Simulation summary

Within HSE06, the Mg–Ge complex (MgAl–GeAl) in 2H-aluminum nitride (charge +1, spin 1/2, about Cs symmetry, nucleus: Al with 4 N at 1.87 to 1.91 Å, 1.91 Å from the atom with the most spin, mean of 2 alike) (remark: the isotropic part lacks core polarization) is found to have a ²⁷Al principal hyperfine constant A_ii (smallest in magnitude) of -24.1 MHz, an intermediate-magnitude principal value of the ²⁷Al hyperfine tensor of -26.6 MHz and a ²⁷Al principal hyperfine constant A_ii (largest in magnitude) of -27.6 MHz.